Computed values

When a free-standing (100)-oriented anatase TiO₂ film (I41/amd, 9 cation layers thick) (bare) is calculated with LDA on r2SCAN+rVV10 geometries (remark: not checked against measurements; these methods wrongly put other TiO2 phases below rutile), the formation energy from the bulk rutile polymorph (P42/mnm) is 196.3 meV per cation and the energy of the bulk counterpart above bulk rutile (P42/mnm) is -35.8 meV per cation.